DFT results

We ran vdW-DF-cx on the (100) surface plane of CuSbSe (Pmn21) (7.7 Å thick) and found that its DOS within ~0.2 eV of EF is 0.301 states/eV per atom.
We ran r2SCAN on the (11-20) surface plane of TiTaAlN (P-6m2) (6.0 Å thick) and found that its DOS within ~0.2 eV of EF is 0.562 states/eV per atom.
When SrNiAl2 (R3m) is calculated with PBEsol, the DOS within ~0.2 eV of EF is 0.642 states/eV per atom, the average Fermi velocity is 4.169 10⁵ m/s, the G_Hill is 34.26 GPa, the aggregate Young's modulus Y (VRH) is 86.10 GPa, the elastic constant C11 is 139.0 GPa and the elastic constant C12 is 42.31 GPa.
We ran LDA on the (10-10) surface plane of MgLaCu (P-62m) (6.6 Å thick) and found that its DOS within ~0.2 eV of EF is 0.916 states/eV per atom.
When the (010) surface plane of NbRuP (Pnma) (7.4 Å thick) is calculated with HSE06, the DOS within ~0.2 eV of EF is 0.439 states/eV per atom.
When the (010) surface plane of IrBiSe (P21/c) (9.5 Å thick) is calculated with r2SCAN, the DOS within ~0.2 eV of EF is 0.597 states/eV per atom.
When the (110) surface plane of AgCu2 (I4/mmm) (3.8 Å thick) is calculated with r2SCAN, the DOS within ~0.2 eV of EF is 0.312 states/eV per atom.
We ran r2SCAN+rVV10 on the (10-10) surface plane of ZrNi2Sn (P63/mmc) (3.7 Å thick) and found that its DOS within ~0.2 eV of EF is 0.707 states/eV per atom.
We ran HSE06 on the (010) surface of FePd3Cu (Cmcm) (8.9 Å film) and found that its DOS within ~0.2 eV of EF is 0.253 states/eV per atom, its degree of spin polarisation around EF is -32.35 % and its maximum local spin moment is 3.812 μ_B.
We ran AM05 on Nb2Pd (I4/mcm) and found that its DOS within ~0.2 eV of EF is 1.131 states/eV per atom.
When the (100) surface plane of Au4In2SnSb (I4/mmm) (8.4 Å thick) is calculated with HISS (remark: doubtful), the DOS within ~0.2 eV of EF is 0.340 states/eV per atom.
When HfTaS3Se (Pm) is calculated with optB88-vdW, the DOS within ~0.2 eV of EF is 0.356 states/eV per atom.
When LaRh2Si2 (I4/mmm) is calculated with PBEsol, the DOS within ~0.2 eV of EF is 0.536 states/eV per atom.
We ran HLE17 on a (001) film of TaMo (about 11 Å thick ({110} on the underlying cubic axes)) and found that its DOS within ~0.2 eV of EF is 0.734 states/eV per atom.
We ran HSE06 on a (010) surface slab of YPt2In (slab thickness of about 9 Å, indexed in the ordered cell, In atoms nearest the surface replaced with Cd) and found that its DOS within ~0.2 eV of EF is 0.429 states/eV per atom.
When the (110) surface plane of MgZrPtPd (F-43m) (6.9 Å thick) is calculated with PBEsol (remark: doubtful), the DOS within ~0.2 eV of EF is 0.683 states/eV per atom.